Within RPBE//rev-vdW-DF2, the H-elimination step BH2N(C(CH3)(NCH3))(CH3)(ad) → BHN(C(CH3)(NCH3))(CH3)(ad) + H(ad) on Cu(111) is found to have a transition-state energy relative to the gas-phase reactant of 1.01 eV.

Within HSE06, S on C's site in 4H-SiC (space group P63mc) (on the 2b site with 4 Si neighbours at a mean 1.88 Å) (remark: this charge state isn't settled) is found to have a nearest-neighbour S–Si distance, charge state 0 of 2.16 Å and a S displacement from the ideal lattice site, charge state 0 of 0.07 Å.

gaseous HfHF (name: fluorohydridohafnium) was studied in ωB97X-D3(BJ), where its Hirshfeld partial charge on hafnium equals 0.47 e, its Hirshfeld partial charge on hydrogen equals -0.20 e and its Hirshfeld partial charge on fluorine equals -0.27 e.

A Ga self-interstitial (Ga_{i}) in InGaZnO4 (space group P2/m) (with its cations ordered, net spin 0 μB at charge +3 and 1 μB at charge +2, in a metastable form at charge +3) was studied in HISS (remark: the same atoms are lower as another defect; one charge is never the lowest (negative U); this method missed its lab check), where its (3+/2+) triple donor level above the valence band equals 3.35 eV and its (3+/2+) triple donor level below the conduction band equals 0.69 eV.

Within r²SCAN, a Zn atom (bonded to 5 O; 2.65 Å from the defect) at an O vacancy holding one H (charge -1; as H on metal; the missing O was bonded to 2 In and 1 Ga; nearest metals In at 1.9 Å, Ga at 2.1 Å, In at 2.3 Å, Zn at 2.7 Å and Zn at 3.2 Å) in amorphous multicomponent oxide with In, Ga and Zn cations in a mole ratio of 2:1:1 (remark: such values missed their lab check; a learned potential made the glass; it may ionize in a larger cell; metals trap two of the electrons, and in HSE06 such forms are almost never as stable as charge +1) is found to have a ⁶⁷Zn C_Q of -4.3 MHz and a ηQ of 0.22.

Within r2SCAN+rVV10, (Al, Si)-codoped Hf0.5Zr0.5O2 in the antipolar Pbca structure (6.25% and 3.12% cation substitution, respectively, with compensating vacancies at 1.56% of O sites) (stress-free, one quasi-random Zr15Hf14Al2SiO63 cell) is found to have a mean Bader charge on Al atoms of 2.60 e, a mean Bader charge on Hf atoms of 2.73 e, a mean Bader charge on Zr atoms of 2.69 e, a mean Bader charge on Si atoms of 3.31 e and a mean Bader charge on O atoms of -1.38 e.

the surface reaction CH3CH2CH2CH3(ads) → CH3CH2CH2CH2(ads) + H(ads) on C49-TiSi2(021) with Si termination (lattice parameters a < c < b) was studied in RPBE//rev-vdW-DF2, where its transition-state energy relative to the gas-phase reactant equals 2.14 eV.

Within rev-vdW-DF2, the elementary reaction Ru(acac)3(ads) + O(ads) → Ru(CH3C(O)CHC(CH2)O)(acac)2(ads) + OH(ads) on the Ru(10-15) surface (acac: acetylacetonate) is found to have a length of the breaking C-H bond in the transition state of 1.44 Å, a H-O bond length in the transition state (forming bond) of 1.34 Å, a ν_imag of the transition state (magnitude, slab frozen) of 1609 cm⁻¹, a net adsorbate charge at the transition state from Bader analysis of -2.22 e and an E_ZPE(TS) − E_ZPE(IS) of -0.26 eV.

Within scalar-relativistic LDA, an isolated pair of neutral P and Cu atoms (lowest electronic state found, spin-unrestricted) (remark: unlike r2SCAN's) is found to have a Nα − Nβ at R = 0.8 Å of 0.00.

the gas-phase reaction cyclo[C(C(CH3)2)CHCHC(CH2)CHCH] → cyclo[C(C(CH2)(CH3))CHCHC(CH2)CHCH] + H was studied in r2SCAN+rVV10//PBE0-D3(BJ), where its enthalpy of reaction at 298 K equals 265.9 kJ/mol.

Within PBE0-D3(BJ) on r2SCAN+rVV10 geometries, the reaction Si-H + HF → Si-F + H2 of one molecule with one Si-H bond in a-Si:H with 10 at.% H (H12Si108 model) (at one 1.49 Å bond picked as typical, with the attacked Si bonded to 2 H and 2 Si, and the leaving H to 1 Si) (remark: the same calculation in r2SCAN+rVV10 missed its lab check on reaction energies; a learned potential made the glass; some cells of the glass have a lower form) is found to have a net reaction energy (zero at infinitely separated molecule and glass, byproduct evolved as free gas, exothermic negative) of -0.77 eV.

Within LAK on r2SCAN geometries, an O atom (bonded to 3 Ga at 1.86 to 1.98 Å) in amorphous Ga2O3 (defect-free, quenched sample 4) (remark: such values missed their lab check; a learned potential made the glass) is found to have a C_Q(¹⁷O) of 3.78 MHz.

the gas-phase reaction [AlH2(NH2)]2 → 2 AlH2(NH2) was studied in a collision-limit estimate on CCSD(T)//PBE0-D3(BJ) (remark: not checked against measurements), where its log10 k∞ (s⁻¹), upper bound, 200 °C equals -6.7, its log10 k∞ (s⁻¹), upper bound, 300 °C equals -2.2 and its log10 k∞ (s⁻¹), upper bound, 400 °C equals 1.0.

the gas-phase reaction C6H5NH2 + Si(OH)3(Si(OH)3) → SiH(OH)3 + Si(OH)3(NHC6H5) (second reactant: a molecular model of an oxygen vacancy, which is an Si-Si bond; surface modeled: silica) was studied in transition-state theory with Eckart tunneling on PBE0-D3(BJ)//ωB97X-D3(BJ) (remark: not checked against measurements; another path may be far faster), where its log₁₀[k∞(100 °C)/(cm³ molec⁻¹ s⁻¹)] equals -31.7, its log₁₀[k∞(200 °C)/(cm³ molec⁻¹ s⁻¹)] equals -28.6, its log₁₀[k∞(300 °C)/(cm³ molec⁻¹ s⁻¹)] equals -26.6 and its log₁₀[k∞(400 °C)/(cm³ molec⁻¹ s⁻¹)] equals -25.2.

the Si-N bond-breaking reaction in wet etching of silicon nitride (modeled as a Si(NHSiH3)2(OH)-NHSiH3 cluster) by aqueous OH⁻ with N(CH3)4⁺ (3 further explicit waters, etchant at 1 mol/L, its parts already together, associative path) was studied in B3LYP-D4/C-PCM (remark: this method missed its lab check; ωB97M-V's Si-N barriers are far below those from measured etch rates), where its free energy difference at 25 °C between the two points that fix the ωB97M-V barrier (upper minus lower) equals 80.8 kJ/mol.

H2O adsorbed on a full inhibitor layer of trimethoxy(propyl)silane (bound by Si(nPr)(OMe)3 + H* → SiC5H13O2* + CH4O; 2.8 per nm²) on amorphous SiO2 with 4.1 OH/nm² (1.45 nm² cell, gas at 10 Pa) was studied in transition-state theory on HSE06-D3(BJ)//r2SCAN+rVV10 (remark: r2SCAN+rVV10 missed its lab check on layers' densities and losses; one patch of a glass that a learned potential made; the slab has a lower form), where its log10(equilibrium coverage) of the molecularly adsorbed species at 250 °C, as a fraction of sites and with reactions neglected equals -8.6.

the gas-phase dissociative electron attachment e⁻ + SnCl4(NMe3) → SnCl3(NMe3)⁻ (as loosely held pieces) + Cl was studied in r2SCAN-D4//ωB97X-D3(BJ) (remark: not checked against measurements), where its Eth (thermochemical, 0 K) equals 0.07 eV.

Within harmonic transition-state theory on r2SCAN+rVV10//rev-vdW-DF2, the reaction Cu(dmap)* + H* → Cu* + Hdmap* on Al-terminated θ-CuAl2(001) (Hdmap: 1-dimethylamino-2-propanol, dmap: 1-dimethylamino-2-propoxide) (remark: the same calculation in rev-vdW-DF2 missed its lab check on barriers; the saddle is only one stage's, and another may be higher; DFT didn't follow the whole path) is found to have a log10 of the forward rate constant in site⁻¹ s⁻¹ at 200 °C and unit coverages of -5.9, a log10 of the forward rate constant in site⁻¹ s⁻¹ at 300 °C and unit coverages of -2.5 and a log10 of the forward rate constant in site⁻¹ s⁻¹ at 400 °C and unit coverages of -0.1.

Within r2SCAN-D4/SMD//B3LYP-D4, the aqueous oxidation of the Si-Si bond of Si(SiH3)(CH3)(OH)-SiH3 (a cluster model of silicon with carbon) by H2O2 (3 further explicit waters, etchant at 1 mol/L, multistep oxidation) (remark: this method missed its lab check) is found to have a relative Gibbs energy of the pre-reactive complex (25 °C, separated reactants as zero) of 18.4 kJ/mol, a Gibbs free energy of the first transition state (Si-O bond formation and 2 H transfers) relative to the separated reactants at 25 °C of 88.9 kJ/mol, a Gibbs free energy change for forming the intermediate adduct from the separated reactants at 25 °C of 79.3 kJ/mol, a relative Gibbs energy of TS2 at 25 °C (forming Si–O, breaking Si–Si and O–O, 2 H transfers, separated reactants = 0) of 73.2 kJ/mol and a ΔG of the product complex vs. separated reactants (25 °C) of -506.8 kJ/mol.

the gas-phase dissociation TaEtCl2 → TaCl2 + C2H5 was studied in CCSD(T)//ωB97X-D3(BJ) (remark: not checked against measurements; a ground state's spin is unsure), where its BDE(0 K) equals 2.82 eV.

cyclo[CH2CH2CH2CH2CH2CH2CH2CH]* → cyclo[CH2CH2CH2CH2CH2CH2CHCH]* + H* on Si-terminated PtSi(011) (b < a < c) was studied in rev-vdW-DF2 (remark: not checked against measurements), where its ΔrE for separately adsorbed species equals -0.20 eV.

Ca/Si co-substituted wurtzite AlN with cation-site fractions of 16.7% Ca and 16.7% Si ((0001) film at 0% biaxial strain, one quasi-random Al32Ca8Si8N48 cell, single domain) was studied in PBEsol (remark: not checked against measurements), where its stiffness coefficient C11 equals 294 GPa, its stiffness coefficient C12 equals 125 GPa, its stiffness coefficient C13 equals 101 GPa, its stiffness coefficient C33 equals 276 GPa and its stiffness coefficient C44 equals 85 GPa.

the gas-phase dissociative electron attachment e⁻ + SeH(NEtMe) → SeH + NEtMe⁻ was studied in B2GP-PLYP-D3(BJ)//ωB97X-D3(BJ) (remark: not checked against measurements), where its Eth (thermochemical, 0 K) equals 1.41 eV.

A substitutional Hg impurity at the Ga site (Hg_{Ga}) in wurtzite GaN (space group P63mc) (in its lowest form at each charge) was studied in HSE06 (remark: not checked against measurements), where its thermodynamic transition level ε(+1/0) relative to the valence band maximum at a hydrostatic volumetric strain of -1.5% equals 0.214 eV, its thermodynamic transition level ε(+1/0) relative to the valence band maximum at a hydrostatic volumetric strain of +1.5% equals 0.235 eV, its thermodynamic transition level ε(+1/0) relative to the valence band maximum under -2% biaxial strain in the (001) plane equals 0.002 eV, its thermodynamic transition level ε(+1/0) relative to the valence band maximum under +2% biaxial strain in the (001) plane equals 0.269 eV, its ε(+1/0) − E_VBM for the lowest-energy orientation under [100] uniaxial stress at -1% strain equals 0.167 eV and its ε(+1/0) − E_VBM for the lowest-energy orientation under [100] uniaxial stress at +1% strain equals 0.239 eV.

gaseous Rh(NMe2)3⁺ (doublet, cation of: tris(dimethylamido)rhodium) was studied in ωB97M-V//ωB97X-D3(BJ) (remark: a structure keeps a stray imaginary mode), where its Eel(quartet) − Eel(doublet) equals 0.48 eV.

The C interstitial (C_{i}) in m-ZrO2 (charge +2, atom: C with 2 O at 1.31 to 1.33 Å and 2 Zr at 2.37 to 2.64 Å, part of the defect) was studied in HSE06 ΔSCF on r2SCAN geometries (remark: such values missed their lab check), where its C 1s core-level binding energy shift relative to interstitial C in charge state +4 equals -3.61 eV.

The reaction HfCp(NMe2)3 → C11H22HfN3* + H* (by C-H scission; HfCp(NMe2)3 = (cyclopentadienyl)tris(dimethylamido)hafnium) at a full inhibitor layer of N,N-dimethylaniline (bound by PhNMe2 → C8H10N* + ½ H2; 2.0 per nm²) on clean W(110) surface (1.48 nm² cell) was studied in rev-vdW-DF2//r2SCAN+rVV10 (remark: not checked against measurements), where its transition-state energy relative to the separated reactants equals 0.88 eV, its energy barrier with respect to the adsorbed state equals 1.70 eV and its ETS(inhibited) − ETS(uninhibited), each at its best site equals 3.55 eV.

Within rev-vdW-DF2//r2SCAN+rVV10, partially Cl-substituted Si(110):H (one H per top Si atom, 9.6 H nm⁻² exchanged for Cl) (1.25 nm² cell) (remark: r2SCAN+rVV10 missed its lab check on level shifts) is found to have a vacuum potential energy step change from the unmodified surface, relative to the deep-slab potential of 1.17 eV.

Within LDA, a (101)-oriented TiO2/SiO2 superlattice in the rutile structure (1 and 3 cation planes in turn, stress-free, space group P21, the ideal rutile cell's axes) (remark: not checked against measurements; functionals disagree on how polar it is; undoped rutile TiO2 comes out much too soft) is found to have an avg. Ti polar shift ∥ a of 0.000 Å, a mean Ti polar displacement along the b axis of 0.116 Å and an average polar displacement of Ti along c of 0.000 Å.

Within a collision-limit estimate on ωB97M(2)//PBE0-D3(BJ), the gas-phase reaction Fe(CO)4(thf) → Fe(CO)4 + THF (thf: tetrahydrofuran) (remark: not checked against measurements; far from the other functionals; a ground state's spin is unsure) is found to have a log10 k∞ (s⁻¹), upper bound, 200 °C of 3.9, a log10 k∞ (s⁻¹), upper bound, 300 °C of 6.7 and a log10 k∞ (s⁻¹), upper bound, 400 °C of 8.6.

single Na atom on freestanding pristine monolayer MoTe2 in the 1H phase was studied in r2SCAN+rVV10 (remark: not checked against measurements), where its energy barrier for passing through the monolayer from the landing site equals 3.50 eV.

Ti substituting for Ga at the 180° domain wall on (10-10) in wurtzite GaN (the zigzag inversion boundary IDB*, charge +1, one defect per 99 Å² of wall, wall moving held flat) was studied in LDA on r2SCAN+rVV10 geometries (remark: not checked against measurements), where its barrier to domain-wall motion in the defect-free reference, same wall area equals 3.459 eV.